Calculated properties

Ag2NiO4Pd (P2/m), (001) plane strained biaxially by -1% by GGA-PBEsol -> lowest optical phonon at the zone centre (negative if imaginary) 34.78 cm⁻¹
AuLiPd6Pt4 (I4/mmm) by AM05 (remark: doubtful: it includes the strain energy of another functional's geometry) -> formation energy -0.12 eV/atom
ordered Zn0.5Cd0.5SnPAs (C2), uniaxial strain ε = +2% along [001] by PET-MAD-S 1.6 (machine-learned potential) -> energy relative to the unstrained cell 1.609 meV/atom, uniaxial stress, positive in tension 1.043 GPa
ordered Ba1.5Sr0.5Pd2Ag (C2) by GGA-PBEsol -> density of states within about 0.4 eV of the Fermi level 0.443 states/eV per atom, shear modulus (Hill average) 20.42 GPa, Young's modulus (Hill average) 54.66 GPa, highest zone-centre vibration of the computed cell 154.8 cm⁻¹, energy of mixing from Sr2Pd2Ag and Ba2Pd2Ag in the Immm structure 2.287 meV/atom, Poisson's ratio (Hill average) 0.339
CrB-type vanadium monoboride (Cmcm), uniaxial strain ε = -0.8% along [010] by MN12-L -> density of states within about 0.2 eV of the Fermi level 0.274 states/eV per atom, mean Fermi velocity 4.132 10⁵ m/s
Cu4InSn (F-43m), lattice parameters set to AgCu4Sn values by WC -> density of states within about 0.2 eV of the Fermi level 0.230 states/eV per atom
Ba3OZn (Pm-3m) by HSE06 hybrid DFT (remark: without LO-TO splitting) -> highest zone-center phonon 147 cm-1
K2NaH2F (Cm) by r2SCAN meta-GGA -> calculated smallest direct gap 3.986 eV
CaGa2Te4 (Cccm) by r2SCAN meta-GGA -> formation energy -0.82 eV/atom
AgAlSSe (P3m1) by GGA-PBEsol -> lowest optical phonon at the zone centre (negative if imaginary) 20.32 cm⁻¹
ClFGe (Pnma) by r²SCAN+rVV10 -> lowest optical phonon at the zone centre (negative if imaginary) -163.9 cm⁻¹
Sr2MgBN3 (P4/mmm) by r2SCAN meta-GGA -> electron effective mass 0.21 m_e
F2HNa3 (P-3m1) by PET-MAD-S 1.6 (machine-learned potential) -> shear modulus (Hill average) 29.61 GPa, Young's modulus (Hill average) 70.39 GPa, elastic constant C11 76.56 GPa, elastic constant C12 16.91 GPa, elastic constant C13 19.63 GPa, elastic constant C33 73.67 GPa
Pb3CdSnTe5 (R3m) by PET-OMAD-S (machine-learned potential) -> bulk modulus 42 GPa
Sr2NCl (P63/mmc), on the lattice of Ca2NCl by evGW@r²SCAN -> calculated smallest direct gap 3.057 eV
NaMoIn2F6 (Fm-3m) by r²SCAN+rVV10 -> volume 15.5 Å³/atom
BaSe4TiZn (P4/nbm) by HSE06 hybrid DFT -> calculated band gap 2.67 eV
Al3As2P (P3m1) by DFT-LDA (remark: without LO-TO splitting) -> highest zone-center phonon 453 cm-1
C6Sr (R-3m) by vdW-DF3-opt1 -> formation energy -0.14 eV/atom
Ag5Ca (F-43m) by HSE06 hybrid DFT (remark: doubtful: it includes the strain energy of another functional's geometry) -> formation energy -0.15 eV/atom
Sn4S7Se (Cm) by HSE06+D3(BJ) -> volume 22.2 Å³/atom
Si4GeC3 (P-43m) by PET-MAD-S 1.6 (machine-learned potential) (remark: without LO-TO splitting) -> highest zone-center phonon 704 cm-1
ordered Mg0.25Cd0.5Zn0.25S (Pm) by GGA-PBEsol -> electron effective mass 0.17 m_e
B2Ni3Sc (P6/mmm) by MS-B86bl -> volume 10.4 Å³/atom